DFT results

Ra2AmNbO6 [Fm-3m] was studied in r²SCAN, where its electron effective mass equals 3.40 m_e. orthorhombic Sr3TlBi2 [Immm] was studied in r²SCAN+rVV10, where its formation energy equals -0.95 eV/atom. Within r²SCAN, monoclinic LiYGe2O6 [C2/c] is found to have a mean Bader basin volume (Li) of 3.4 Å³, a mean Bader basin volume (Y) of 12.6 Å³, a mean Bader basin volume (Ge) of 7.8 Å³ and a mean Bader basin volume (O) of 16.3 Å³. Within r²SCAN, orthorhombic SrPt2Au10 [Fmmm] is found to have a nearest neighbours (Pt–Au) of 2.73 Å, a nearest neighbours (Au–Au) of 2.75 Å and a nearest neighbours (Sr–Au) of 3.20 Å. Within HSE06, Ra2MnBr6 [P21/c] is found to have a calculated band gap of 4.82 eV. hexagonal Dy3FeGaS7 [P63] was studied in r²SCAN, where its shear modulus equals 34.8 GPa, its Young's modulus equals 89.1 GPa, its Poisson ratio equals 0.28, its density equals 5.68 g/cm³, its hydrostatic bulk modulus equals 67.6 GPa and its universal anisotropy index equals 0.02. rhombohedral ZnNiTe [R3m] was studied in r²SCAN+rVV10, where its wavelength (dip in reflectance) equals 430 nm and its reflectance (dip in reflectance) equals 29 %. Within r²SCAN, orthorhombic BaInGa2Ge [Imm2] is found to have a plasma frequency of 4.49 eV, a rms Fermi velocity of 9.10 ×10⁵ m/s, a resistivity times mean free path of 24.2 ×10⁻¹⁶ Ω m², a lowest plasma frequency of 1.91 eV, a highest plasma frequency of 5.73 eV and a resistivity times mean free path along best axis of 14.9 ×10⁻¹⁶ Ω m². orthorhombic Ba2P2O7 [Pnma] was studied in r²SCAN, where its gap slope with pressure equals 63.8 meV/GPa, its calculated gap slope with log volume equals -3.74 eV, its calculated least direct gap slope with log volume equals -3.74 eV and its hydrostatic bulk modulus equals 58.6 GPa. Within HSE06, K3RhCl6 [P21/c] is found to have a calculated least direct gap of 3.42 eV and a calculated band gap with spin-orbit coupling of 3.35 eV. Within r²SCAN, rhombohedral Y9InSi3S21 [R3] is found to have an electron mass (in the ab plane) of 1.1 m_e and an electron mass (along c) of 0.75 m_e. Within r²SCAN, trigonal ordered Zr0.5Ti1.5S3 [P-31c] is found to have a largest spin moment within a sphere of 0.60 μB and a best other order less best altermagnet of -3.8 meV per magnetic atom. Within r²SCAN with spin–orbit coupling, monoclinic C7H9ClO3 [P21] is found to have a valence spin splitting of 0.00 meV and a conduction spin splitting of 0.00 meV. rhombohedral Ta4MoSe10 [R3m] was studied in r²SCAN+rVV10, where its sizes of spin moments (with spin-orbit coupling, Ta) equals 0.32 μB and its net spin moment (with spin-orbit coupling) equals 2.56 μB per formula unit. Within r²SCAN, tetragonal Ba2Zn3Sn4Ge [P-4m2] is found to have an interband ε2 (3 eV) of 17 and an interband ε2 (5 eV) of 5.9. cubic YPdPt4 [F-43m] was studied in r²SCAN, where its unscreened plasma energy of free electrons equals 4.17 eV, its sunlight absorbed by an opaque piece equals 34 %, its daylight through a 10 nm film equals 15 % and its mean interband ε2 from 800 to 2500 nm equals 49.